Simulation summary

## otherwise H-terminated Si(001)-2×1, band of the antisymmetric Ge-Si stretch of Si bonded to two Cl and two Ge (one mode per cell) at the reacting site after the step SiCl2(g) → SiCl2* (at the two atoms of one dimer (bare Ge and bare Ge)), 2.4 nm² supercell
GGA-PBEsol results
remark: the product may have lower forms
harmonic wavenumber: 334 cm-1